We ran PBEsol on HSE06 geometries on a tantalum dopant on a hafnium site in hafnium(IV) oxide (HfO<sub>2</sub>) [Pca2<sub>1</sub>, #29] (charge -2, spin 1/2, about C1 symmetry, nucleus: Hf with 7 O at 2.05 to 2.44 Å, 3.09 Å from the atom with the most spin) (remark: hardly checked against measurements for such a metal; this charge is never the stable one; the electron may be partly the host's own; the isotropic part lacks core polarization) and found that its ¹⁷⁷Hf Fermi contact hyperfine interaction is 26.3 MHz and its ¹⁷⁷Hf anisotropic hyperfine parameter b (A∥ = a + 2b) is 4.48 MHz.